Computed values

At the DFT-LDA level, antipolar orthorhombic (Pbca) Hf0.5Zr0.5O2 with Ba on 9.38% of the cation sites and compensating vacancies on 4.69% of the O sites (stress-free, one quasi-random Zr15Hf14Ba3O61 cell) (remark: not checked against measurements; a more distorted form of the stress-free polar phase is lower) shows a relative energy with respect to the ferroelectric Pca2_1 phase of -13.1 meV per formula unit. According to rev-vdW-DF2, CH3C(C)CH adsorbed on W(110) (remark: this method missed its lab check) has a formation energy ΔEf with respect to gaseous CH4 and H2 of 2.25 eV. At the optB88-vdW//rev-vdW-DF2 level, bond scission in adsorbed CH3CH yielding CH2CH* + H* on the Ni/Si termination of NiSi(010) (Miller indices for b < a < c) (remark: not checked against measurements) shows a ΔE of reaction with adsorbates at infinite separation of 0.18 eV. According to LAK on r2SCAN geometries, an O atom (bonded to 1 In, 1 Ga and 2 Zn; 3.72 Å from the defect) at interstitial H (charge -1; as a hydroxyl; nearest metals Zn at 2.3 Å, Ga at 2.4 Å, Zn at 2.6 Å, Ga at 2.7 Å and Zn at 2.7 Å) in non-crystalline InGaZnO4 (remark: such values missed their lab check; a learned potential made the glass; the structure isn't a minimum in HSE06; it may ionize in a larger cell; metals trap two of the electrons, and in HSE06 such forms are almost never as stable as charge +1; includes a lasting rearrangement of the glass) has a C_Q(¹⁷O) of 1.86 MHz. At the r2SCAN on r2SCAN+rVV10 geometries level, one triplet O2 molecule in BPSG with an atomic ratio B:P:Si = 3:2:14 (modeled as Si28B6P4O75) (remark: not checked against measurements; the glass is a bond-switching model; the search can miss sites where the gas takes an electron or reacts) shows a median Ea for permeation (highest transition state on the easiest route through the glass vs. the free gas, n = 5 cells) of 0.71 eV and a median diffusion barrier over 5 cells (highest point on the lowest-barrier path through the glass, relative to the lowest-energy site) of 0.74 eV. According to ωB97M-V/SMD//B3LYP-D4 with 12 explicit outer waters, the neutral complex [Zr(CH4N2O)(OH)4(H2O)] in water (octahedral, singlet, ligand bound by 1 carbonyl O; ligand, in any protonation state: urea) has a total outer-water charge (IAO) of -0.09 e. At the HISS level, an O vacancy holding two H in amorphous In-Ga-Zn oxide (In:Ga:Zn = 3:1:2) (Fermi level at the conduction band minimum, against ½O2 and ½H2) (remark: a learned potential made the glass; not checked against measurements) shows a site-to-site standard deviation of the formation energy in charge state +2 of 0.49 eV and a site-to-site standard deviation of the formation energy in charge state 0 of 0.41 eV. At the r²SCAN level, O-site C in c-diindium trioxide (charge +2, C1 symmetry, local vibrational mode: the highest of 3, mainly a stretch of O-C) (remark: its lab check passed, but had no case like this) shows a harmonic frequency ω of 1428 cm⁻¹, a harmonic LVM frequency (defect carbon as ¹³C instead of ¹²C) of 1393 cm⁻¹ and a harmonic vibrational frequency with ¹⁸O substituted for ¹⁶O at an O site 1.27 Å from the defect C atom of 1399 cm⁻¹. According to harmonic transition-state theory on RPBE//rev-vdW-DF2, the reaction SiBr2N(CH3)2* → N(CH3)2* + SiBr2* on Si-terminated hexagonal MoSi2(10-11) (remark: the saddle has no imaginary mode on a rigid slab; the barrier may be too low, as DFT didn't follow the whole path) has a lg(k_fwd/s⁻¹) at 200 °C of 9.1, a lg(k_fwd/s⁻¹) at 300 °C of 9.9, a lg(k_fwd/s⁻¹) at 400 °C of 10.4 and a log10(k_rev/s⁻¹) at 300 °C, per site at unit coverages of 5.6. At the BEEF-vdW on rescaled rev-vdW-DF2 geometries level, F in place of one Ni atom 0.7 Å below the Ni-terminated δ-Ni2Si(100) surface (axes b < a < c, F relaxes off the site) (remark: the same calculation in rev-vdW-DF2 missed its lab check on pure metals) shows an impurity segregation energy, E(this site) − E(same site type 3.8 Å deep) of -3.14 eV. At the HSE06 on r2SCAN geometries level, a Ga atom (bonded to 4 O at 1.87 to 1.98 Å) in amorphous 4:1:1 indium-gallium-zinc oxide (melt-quench model no. 1, without defects) (remark: such values missed their lab check; a learned potential made the glass) shows a ⁷¹Ga QCC (C_Q) of -28.3 MHz. At the HSE06 ΔSCF on r2SCAN+rVV10 geometries level, an O atom (in C2H6AlO3; bonded to 2 O) of the adsorbed product of the step O-AlMe2* + O3 → O-AlMe(OOOMe)* (earlier: AlMe3 monomer binds at O-H and loses Me as CH4) on hydroxyl-terminated α-Al2O3(0001) at a bridging OH coverage of 15.3 nm⁻² (surface coverage 0.73 nm⁻²) (remark: not checked against measurements; the product may have lower forms; less sure, as electrons probably drifted into a level that the hole pulls down) shows a core-level O 1s binding-energy shift (relative to O bonded to 2 O in gaseous O3) of -8.91 eV.